Compound	Symmetry	System	Method	Remark	EA − EV of the dopant [eV]	min(ET − EV, EC − ET) for the deepest defect level [eV]
thallium indium disulfide	P2_12_12_1	Cd dopant on an In site (CdIn)	a hydrogen-like model (on r2SCAN+rVV10's band mass)	a hydrogen-like estimate	0.04	0.04
CdAlBS4	I-4	Be dopant on a B site (BeB)	r2SCAN+rVV10, against HSE06's band edges	-	0.63	0.63
CuBS2	I-42d	P dopant on a S site (PS)	r2SCAN, against HSE06's band edges	-	1.18	1.18
RbKSn2O3	R-3m	In on Sn's site	r2SCAN, against HSE06's band edges	-	0.42	0.42